Calculated properties

Formula & Space group & Case & Method & Result \\
\hline
Ti6N & P-31m & neutral N vacancy, 28-atom cell & LDA & density of states within about 0.4 eV of the Fermi energy 1.061 states/eV per atom \\
FeB4 & Pnnm & Al substituting for B (6-fold site), 1 in 32 & LDA & density of states within about 0.4 eV of the Fermi energy 0.365 states/eV per atom \\
rhombohedral Ti5Al2N3 & R-3m, rhombohedral & point defect Hf_{Ti} (site 2 of 3), 1 in 20 & HSE & density of states within about 0.4 eV of the Fermi energy 0.350 states/eV per atom \\
Sc6HfTi3N8 & Cm & - & HSE & density of states within about 0.4 eV of the Fermi energy 0.269 states/eV per atom; mixing energy relative to Sc3Hf2N4 and Sc3Ti2N4 in the R-3m structure 6.558 meV per atom \\
tetragonal MgLaPd2Ga & I-4m2, tetragonal & point defect Ge_{Ga}, 1 in 5 & r²SCAN & density of states within about 0.4 eV of the Fermi energy 0.570 states/eV per atom \\
orthorhombic PdAg5 & Cmmm, orthorhombic & - & LDA & density of states within about 0.4 eV of the Fermi energy 0.279 states/eV per atom \\
hexagonal Hf2Zr7 & P-62m, hexagonal & - & optPBE-vdW & density of states within about 0.4 eV of the Fermi energy 1.174 states/eV per atom \\
Sc4RhZnGa2 & R-3m & neutral Ga-on-Rh antisite, 32-atom cell & AM05 & density of states within about 0.4 eV of the Fermi energy 0.570 states/eV per atom \\